{"formula": "CdAlBS4", "sg": "I-4", "xc": "r²SCAN+rVV10", "mean atomic volume [Å^3/atom]": 20.2}
{"formula": "(0001) GeSb surface", "sg": "R3m", "xc": "r²SCAN", "specific surface energy [J/m2]": 0.13}
{"formula": "MoReOsC", "sg": "P3m1", "xc": "r²SCAN", "E_form [eV atom⁻¹]": -0.06}
{"formula": "CuMg4O5", "sg": "Pnnm", "xc": "HSE06", "largest local moment [μ_B]": 0.73, "saturation magnetisation μ_0M_s [T]": 0.00, "energy advantage of parallel spin alignment over the best alternative arrangement [meV per magnetic atom]": -46}